Computed values

| Crystal | Space group | Case | Functional | Remark | Result |
|---|---|---|---|---|---|
| BaTaO3(100) surface | Pm-3m | - | r²SCAN+rVV10 | - | surface energy 1.52 J/m² |
| TaRhGe | F-43m | interstitial H | DFT-r2SCAN | in a cell of 12 atoms | volume that one added H atom takes up 2.0 Å³ |
| Ti6Sn2N | Fm-3m | - | DFT-r2SCAN | - | formation energy -0.71 eV per atom |
| Ti2RuIr2Ge2 | R3m | (01-18) surface | DFT-r2SCAN | may be polar | surface energy 2.13 J/m² |
| Fe3CuAl4 | P4/mmm | - | DFT-r2SCAN | the magnetic order is undecided | largest atomic moment 2.48 μB; magnetisation 0.27 T; size of the spin polarisation at Fermi level 33 %; lead of parallel spins over the best other order -64 meV per magnetic atom |
| Sc4NbGe3(411) surface | I4/mcm | - | DFT (LDA) | - | work function 3.86 eV |
| AlHfTe2 | P-3m1 | - | DFT-r2SCAN | - | density 7.04 g/cm³; energy above competing phases 412 meV/atom; cohesive energy 3.99 eV/atom; states at Fermi level 0.37 per eV per atom |
| Ac4CdP4Te | P3m1 | - | DFT-r2SCAN | - | formation energy -1.49 eV per atom |
| Pd30Zn4As | Pmmm | - | DFT-r2SCAN | - | shear modulus 50 GPa; Young's modulus 136 GPa |
| ordered Mg0.8Cd0.2S | C2/m | - | DFT-HSE06 | - | theoretical band gap 3.02 eV |
| Re3CoB3 | Cmcm | - | DFT-r2SCAN | - | volume 9.9 Å³ per atom |
| arsenopyrite-type CoSb2(100) surface | - | slab: large | RPBE | - | adsorption energy of H by RPBE -0.01 eV; adsorption energy of S by RPBE -0.20 eV; adsorption energy of H less that of S by RPBE 0.19 eV |
| SrY4Ga5 | Cmcm | - | r²SCAN+rVV10 | - | density 5.28 g/cm³; energy above competing phases 21 meV/atom; cohesive energy 4.15 eV/atom; states at Fermi level 0.46 per eV per atom |
| Na2ZnCoO4 | P2/c | - | DFT-HSE06 | - | theoretical band gap 2.64 eV |
| Ni2PdPt6(0001) surface | P-31m | slab: large | RPBE | - | adsorption energy of H by RPBE -0.10 eV; adsorption energy of S by RPBE -0.77 eV; adsorption energy of H less that of S by RPBE 0.67 eV |
| NaGe3P3 | Pnma | - | r²SCAN+rVV10 | - | shear modulus 25 GPa; Young's modulus 61 GPa |
| Ba3Hf2TaNbO12 | Cm | - | DFT-HSE06 | - | theoretical band gap 4.38 eV |
| KBaTiTaO6 | R3m | - | DFT-r2SCAN | - | theoretical band gap 2.61 eV |
| Ba5In2NbO10 | P4/mmm | - | DFT-r2SCAN | - | formation energy -2.67 eV per atom |
| RbLaRu4As4 | P4/mmm | - | DFT-r2SCAN | - | magnetic moment 0.00 μB per atom |
| Na2SO4 | Fddd | - | DFT-r2SCAN | - | magnetic moment 0.00 μB per atom |
| RbKAgSeCl | Cmc2_1 | - | r²SCAN+rVV10 | - | volume 30.5 Å³ per atom |
| Zn2Ga4Se5S3 | Cm | - | DFT-r2SCAN | - | magnetic moment 0.00 μB per atom |
| KIn4 | I4/mmm | - | DFT-r2SCAN | - | formation energy -0.25 eV per atom |